{"formula": "clean (0001)-oriented α-Al₂O₃ surface", "case": "surface Al atom (bonded to H and 3 O; 0.6 Å above the adsorbate-free surface's top heavy atom; one of 2 alike) beside reacted SiH2 (split into Si (on O) and 2 × H (on Al)), surface concentration Γ = 0.73 nm⁻²", "xc": "HSE06 ΔSCF on r2SCAN+rVV10 geometries", "remark": "its lab check passed, but had no case like this; its calibration, in a metal, may not carry over; other products may be lower", "Al 2p3/2 binding energy (referenced to the vacuum level of the adsorbate-free surface, calibrated to one measured line) [eV]": 77.71}
{"formula": "RhCp(CO) adsorbed on Si-terminated MnP-type RhSi(011) (axes b < a < c)", "xc": "rev-vdW-DF2", "shortest Rh–Si bond length between adsorbate and surface [Å]": 2.42, "shortest adsorbate-surface Rh-Rh bond length [Å]": 2.75, "shortest C–Rh bond length between adsorbate and surface [Å]": 2.06, "longest Rh-C bond length in the adsorbate [Å]": 2.29, "d_max(C-C) within the adsorbate [Å]": 1.44, "C-O bond length of the adsorbed species [Å]": 1.18}